[DFT (PBE)] Ba2NbO6Zr [P4/mmm]: density of states N(E) averaged over approximately EF ± 0.4 eV = 0.239 states/eV per atom
[DFT (PBE)] VReSe4, sheet: E_vac − E_VBM = 5.2 eV